Computed values

When CaCr₂S₄ (space group Pnma, No. 62) is calculated with r²SCAN, the volume is 17.9 Å³/atom.

We ran r²SCAN on Co₃Zn₄ (space group R3̄m, No. 166) and found that its volume is 12.4 Å³/atom.